{"formula": "reaction Ti(N(CH3)2)3Cp(g) + 1/2 [AlI3]2(g) + 7/2 H2(g) → TiAl(s) + CpH(g) + 3 HN(CH3)2(g) + 3 HI(g)", "xc": "rev-vdW-DF2", "remark": "this method missed its lab check, putting depositions too far uphill", "ZPE-uncorrected reaction energy (electronic energies only) [eV]": 4.70, "Gibbs reaction energy at 200 °C, all gases at 1 bar each [eV]": 3.15, "Gibbs reaction energy at 300 °C, all gases at 1 bar each [eV]": 2.78, "Gibbs reaction energy at 400 °C, all gases at 1 bar each [eV]": 2.44}
{"formula": "reaction Ni(iPr-dad)2(g) + 2 SiH3N(CH3)2(g) → NiSi2(s) + 4 CH3C(CH2)NH2(g) + 2 CH3NCH2(g) + 2 C2H4(g) + 2 H2(g)", "case": "iPr-dad: 1,4-diisopropyl-1,4-diazabutadiene", "xc": "optB88-vdW//rev-vdW-DF2", "remark": "this method missed its lab check, putting depositions too far uphill", "ZPE-uncorrected reaction energy (electronic energies only) [eV]": 3.92, "Gibbs reaction energy at 200 °C, all gases at 1 bar each [eV]": -1.89, "Gibbs reaction energy at 300 °C, all gases at 1 bar each [eV]": -3.01, "Gibbs reaction energy at 400 °C, all gases at 1 bar each [eV]": -4.14}
{"formula": "reaction 1/2 [Al(N(CH3)2)3]2(g) + IrCp(CO)2(g) → IrAl(s) + CpH(g) + 3 CH3NCH2(g) + 2 CO(g) + H2(g)", "xc": "RPBE//rev-vdW-DF2", "remark": "this method missed its lab check, putting depositions too far uphill", "ZPE-uncorrected reaction energy (electronic energies only) [eV]": 3.33, "Gibbs reaction energy at 200 °C, all gases at 1 bar each [eV]": -1.32, "Gibbs reaction energy at 300 °C, all gases at 1 bar each [eV]": -2.16, "Gibbs reaction energy at 400 °C, all gases at 1 bar each [eV]": -3.00}
{"formula": "reaction 1/2 [IrCl3]2(g) + 3/14 Si3H8(g) → Ir(s) + 9/14 SiHCl3(g) + 15/14 HCl(g)", "xc": "optB88-vdW//rev-vdW-DF2", "remark": "this method missed its lab check, putting depositions too far uphill", "ZPE-uncorrected reaction energy (electronic energies only) [eV]": -3.33, "Gibbs reaction energy at 200 °C, all gases at 1 bar each [eV]": -3.91, "Gibbs reaction energy at 300 °C, all gases at 1 bar each [eV]": -4.02, "Gibbs reaction energy at 400 °C, all gases at 1 bar each [eV]": -4.13}
{"formula": "reaction 3 Ir(CH2CHCH2)(CO)3(g) + 5/2 Si2H6(g) → Ir3Si5(s) + 3 CH3CHCH2(g) + 9 CO(g) + 6 H2(g)", "xc": "optB88-vdW//rev-vdW-DF2", "remark": "this method missed its lab check, putting depositions too far uphill", "ZPE-uncorrected reaction energy (electronic energies only) [eV]": -1.56, "Gibbs reaction energy at 200 °C, all gases at 1 bar each [eV]": -9.51, "Gibbs reaction energy at 300 °C, all gases at 1 bar each [eV]": -11.06, "Gibbs reaction energy at 400 °C, all gases at 1 bar each [eV]": -12.58}
{"formula": "reaction 2 Ru(chd)(CO)3(g) + 6 SiH3Cl(g) → Ru2Si3(s) + 2 chd(g) + 3 SiCl2(g) + 6 CO(g) + 9 H2(g)", "case": "chd: 1,3-cyclohexadiene", "xc": "r²SCAN+rVV10//rev-vdW-DF2", "remark": "this method missed its lab check, putting depositions too far uphill", "ZPE-uncorrected reaction energy (electronic energies only) [eV]": 7.36, "Gibbs reaction energy at 200 °C, all gases at 1 bar each [eV]": -0.89, "Gibbs reaction energy at 300 °C, all gases at 1 bar each [eV]": -2.43, "Gibbs reaction energy at 400 °C, all gases at 1 bar each [eV]": -3.97}
{"formula": "the reaction RhCl(CO)2(g) + 4/3 Al(CH3)3(g) → RhAl(s) + 1/3 AlCl3(g) + 2 CO(g) + 4 CH3(g)", "xc": "optB88-vdW//rev-vdW-DF2", "remark": "this method missed its lab check, putting depositions too far uphill", "ZPE-uncorrected reaction energy (electronic energies only) [eV]": 4.45, "Gibbs reaction energy at 200 °C, all gases at 1 bar each [eV]": 1.65, "Gibbs reaction energy at 300 °C, all gases at 1 bar each [eV]": 1.15, "Gibbs reaction energy at 400 °C, all gases at 1 bar each [eV]": 0.66}
{"formula": "reaction Pt(CH3)2(cod)(g) + SiH4(g) → PtSi(s) + 2 CH2CHCCH(g) + 4 H2(g) + 2 CH3(g)", "case": "cod: 1,5-cyclooctadiene", "xc": "rev-vdW-DF2", "remark": "this method missed its lab check, putting depositions too far uphill", "ZPE-uncorrected reaction energy (electronic energies only) [eV]": 7.30, "Gibbs reaction energy at 200 °C, all gases at 1 bar each [eV]": 1.86, "Gibbs reaction energy at 300 °C, all gases at 1 bar each [eV]": 0.91, "Gibbs reaction energy at 400 °C, all gases at 1 bar each [eV]": -0.04}
{"formula": "reaction 3 RhCp(CO)2(g) + 4/3 Si3H8(g) → Rh3Si4(s) + 3 CpH(g) + 6 CO(g) + 23/6 H2(g)", "xc": "RPBE//rev-vdW-DF2", "remark": "this method missed its lab check, putting depositions too far uphill", "ZPE-uncorrected reaction energy (electronic energies only) [eV]": -1.05, "Gibbs reaction energy at 200 °C, all gases at 1 bar each [eV]": -6.24, "Gibbs reaction energy at 300 °C, all gases at 1 bar each [eV]": -7.25, "Gibbs reaction energy at 400 °C, all gases at 1 bar each [eV]": -8.24}
{"formula": "reaction Ni(PF3)4(g) + 2 SiH3Cl(g) → NiSi(s) + 4 PF3(g) + SiCl2(g) + 3 H2(g)", "xc": "RPBE//rev-vdW-DF2", "remark": "this method missed its lab check, putting depositions too far uphill", "ZPE-uncorrected reaction energy (electronic energies only) [eV]": 1.80, "Gibbs reaction energy at 200 °C, all gases at 1 bar each [eV]": -1.92, "Gibbs reaction energy at 300 °C, all gases at 1 bar each [eV]": -2.61, "Gibbs reaction energy at 400 °C, all gases at 1 bar each [eV]": -3.30}
{"formula": "the reaction Rh(MeCp)(chd)(g) + 1/2 chd(g) → Rh(s) + 5/2 C6H6(g) + 2 H2(g)", "case": "chd: 1,3-cyclohexadiene", "xc": "r²SCAN+rVV10//rev-vdW-DF2", "remark": "this method missed its lab check, putting depositions too far uphill", "ZPE-uncorrected reaction energy (electronic energies only) [eV]": -0.20, "Gibbs reaction energy at 200 °C, all gases at 1 bar each [eV]": -2.44, "Gibbs reaction energy at 300 °C, all gases at 1 bar each [eV]": -2.82, "Gibbs reaction energy at 400 °C, all gases at 1 bar each [eV]": -3.20}
{"formula": "reaction 2 Co(iPr-dad)2(g) + 9 Al(N(CH3)2)3(g) → Co2Al9(s) + 14 CH3CHCH2(g) + 35 HCN(g) + 71/2 H2(g) + 9 CH4(g)", "case": "iPr-dad: 1,4-diisopropyl-1,4-diazabutadiene", "xc": "optB88-vdW//rev-vdW-DF2", "remark": "this method missed its lab check, putting depositions too far uphill", "ZPE-uncorrected reaction energy (electronic energies only) [eV]": 70.83, "Gibbs reaction energy at 200 °C, all gases at 1 bar each [eV]": 0.96, "Gibbs reaction energy at 300 °C, all gases at 1 bar each [eV]": -11.16, "Gibbs reaction energy at 400 °C, all gases at 1 bar each [eV]": -23.31}
{"formula": "overall reaction Mo(CO)₆ (g) + 2O₃ (g) → Mo (s) + 6CO₂ (g)", "xc": "r²SCAN+rVV10//rev-vdW-DF2", "remark": "this method missed its lab check, putting depositions too far uphill", "ZPE-uncorrected reaction energy (electronic energies only) [eV]": -17.73, "Gibbs reaction energy at 200 °C, all gases at 1 bar each [eV]": -19.11, "Gibbs reaction energy at 300 °C, all gases at 1 bar each [eV]": -19.42, "Gibbs reaction energy at 400 °C, all gases at 1 bar each [eV]": -19.73}
{"formula": "the reaction 4 IrSi(s) + SiH4(g) → Ir4Si5(s) + 2 H2(g)", "xc": "optB88-vdW//rev-vdW-DF2", "remark": "not checked against measurements", "ZPE-uncorrected reaction energy (electronic energies only) [eV]": -0.61, "Gibbs reaction energy at 200 °C, all gases at 1 bar each [eV]": -1.02, "Gibbs reaction energy at 300 °C, all gases at 1 bar each [eV]": -1.10, "Gibbs reaction energy at 400 °C, all gases at 1 bar each [eV]": -1.18}
{"formula": "the reaction 2 CoCp2(g) + 5 Al(CH3)3(g) + 35/2 H2(g) → Co2Al5(s) + 10 C2H4(g) + 15 CH4(g)", "xc": "RPBE//rev-vdW-DF2", "remark": "this method missed its lab check, putting depositions too far uphill", "ZPE-uncorrected reaction energy (electronic energies only) [eV]": -16.45, "Gibbs reaction energy at 200 °C, all gases at 1 bar each [eV]": -13.84, "Gibbs reaction energy at 300 °C, all gases at 1 bar each [eV]": -13.86, "Gibbs reaction energy at 400 °C, all gases at 1 bar each [eV]": -13.79}
{"formula": "reaction TiCpCl3(g) + 5 AlH3(N(CH3)3)(g) → Al3Ti(s) + AlCp(g) + AlCl3(g) + 5 N(CH3)3(g) + 15/2 H2(g)", "xc": "RPBE//rev-vdW-DF2", "remark": "this method missed its lab check, putting depositions too far uphill", "ZPE-uncorrected reaction energy (electronic energies only) [eV]": -0.35, "Gibbs reaction energy at 200 °C, all gases at 1 bar each [eV]": -5.61, "Gibbs reaction energy at 300 °C, all gases at 1 bar each [eV]": -6.62, "Gibbs reaction energy at 400 °C, all gases at 1 bar each [eV]": -7.64}
{"formula": "the reaction W(C6H6)2(g) + 5 SiH2Cl2(g) → WSi2(s) + 3 SiCl2(g) + 6 C2H2(g) + 3 H2(g) + 4 HCl(g)", "xc": "optB88-vdW//rev-vdW-DF2", "remark": "this method missed its lab check, putting depositions too far uphill", "ZPE-uncorrected reaction energy (electronic energies only) [eV]": 17.93, "Gibbs reaction energy at 200 °C, all gases at 1 bar each [eV]": 9.81, "Gibbs reaction energy at 300 °C, all gases at 1 bar each [eV]": 8.30, "Gibbs reaction energy at 400 °C, all gases at 1 bar each [eV]": 6.77}
{"formula": "reaction Mo(C₆H₆)₂(g) + 2/3 Si₃H₈(g) → MoSi₂(s) + 2 C₆H₆(g) + 8/3 H₂(g), per Mo(C₆H₆)₂ consumed", "xc": "rev-vdW-DF2", "remark": "this method missed its lab check, putting depositions too far uphill", "ZPE-uncorrected reaction energy (electronic energies only) [eV]": -3.42, "Gibbs reaction energy at 200 °C, all gases at 1 bar each [eV]": -5.11, "Gibbs reaction energy at 300 °C, all gases at 1 bar each [eV]": -5.44, "Gibbs reaction energy at 400 °C, all gases at 1 bar each [eV]": -5.77}
{"formula": "reaction Cu(P(CH3)3)(acac)(g) + 3/2 [AlCl3]2(g) + 7/2 H2(g) → CuAl2(s) + Al(acac)Cl2(g) + P(CH3)3(g) + 7 HCl(g)", "case": "acac: acetylacetonate", "xc": "r²SCAN+rVV10//rev-vdW-DF2", "remark": "this method missed its lab check, putting depositions too far uphill", "ZPE-uncorrected reaction energy (electronic energies only) [eV]": 6.22, "Gibbs reaction energy at 200 °C, all gases at 1 bar each [eV]": 4.10, "Gibbs reaction energy at 300 °C, all gases at 1 bar each [eV]": 3.68, "Gibbs reaction energy at 400 °C, all gases at 1 bar each [eV]": 3.26}
{"formula": "the reaction Ru(cod)(CO)3(g) + 2 CH3CH(CH3)OH(g) → Ru(s) + 2 CH3C(CH2)OH(g) + 4 C2H4(g) + 3 CO(g)", "case": "cod: 1,5-cyclooctadiene", "xc": "RPBE//rev-vdW-DF2", "remark": "this method missed its lab check, putting depositions too far uphill", "ZPE-uncorrected reaction energy (electronic energies only) [eV]": 4.67, "Gibbs reaction energy at 200 °C, all gases at 1 bar each [eV]": -0.60, "Gibbs reaction energy at 300 °C, all gases at 1 bar each [eV]": -1.59, "Gibbs reaction energy at 400 °C, all gases at 1 bar each [eV]": -2.56}
{"formula": "reaction Co(CO)3(NO)(g) + 2 SiH3N(CH3)2(g) → CoSi2(s) + 2 CH3NCH2(g) + 3 CO(g) + 4 H2(g) + NO(g)", "xc": "rev-vdW-DF2", "remark": "this method missed its lab check, putting depositions too far uphill", "ZPE-uncorrected reaction energy (electronic energies only) [eV]": 5.04, "Gibbs reaction energy at 200 °C, all gases at 1 bar each [eV]": 0.13, "Gibbs reaction energy at 300 °C, all gases at 1 bar each [eV]": -0.75, "Gibbs reaction energy at 400 °C, all gases at 1 bar each [eV]": -1.64}
{"formula": "reaction 1/2 Rh(s) + N2O(g) → 1/2 RhO2(s) + N2(g)", "xc": "rev-vdW-DF2", "remark": "not checked against measurements", "ZPE-uncorrected reaction energy (electronic energies only) [eV]": -1.69, "Gibbs reaction energy at 200 °C, all gases at 1 bar each [eV]": -1.63, "Gibbs reaction energy at 300 °C, all gases at 1 bar each [eV]": -1.61, "Gibbs reaction energy at 400 °C, all gases at 1 bar each [eV]": -1.59}
{"formula": "the reaction 16/3 Al3Sc(s) + Sc(Me-amd)3(g) → 4 Al4C3(s) + 1/3 ScH2(s) + 6 ScN(s) + 79/6 H2(g)", "case": "Me-amd: N,N'-dimethylacetamidinate", "xc": "r²SCAN+rVV10//rev-vdW-DF2", "remark": "this method missed its lab check, putting depositions too far uphill", "ZPE-uncorrected reaction energy (electronic energies only) [eV]": -15.40, "Gibbs reaction energy at 200 °C, all gases at 1 bar each [eV]": -24.06, "Gibbs reaction energy at 300 °C, all gases at 1 bar each [eV]": -25.18, "Gibbs reaction energy at 400 °C, all gases at 1 bar each [eV]": -26.34}
{"formula": "reaction Co(Me-amd)2(g) + Al(C2H5)3(g) → CoAl(s) + 2 CH3CN(g) + 4 C2H4(g) + 2 HCN(g) + 9/2 H2(g)", "case": "Me-amd: N,N'-dimethylacetamidinate", "xc": "rev-vdW-DF2", "remark": "this method missed its lab check, putting depositions too far uphill", "ZPE-uncorrected reaction energy (electronic energies only) [eV]": 6.39, "Gibbs reaction energy at 200 °C, all gases at 1 bar each [eV]": -1.72, "Gibbs reaction energy at 300 °C, all gases at 1 bar each [eV]": -3.11, "Gibbs reaction energy at 400 °C, all gases at 1 bar each [eV]": -4.51}